O vacancy with added N near the interface of SiO2 on Si3N4, a-Si3N4 side of interface 1, d = 0.2 Å by HSE06 (remark: one site in one model; shallow levels aren't counted) → most stable defect charge state with the Fermi energy at the amorphous Si3N4 valence-band edge 0.00 e, defect charge state with the Fermi level at the conduction band edge of amorphous Si3N4 -1 e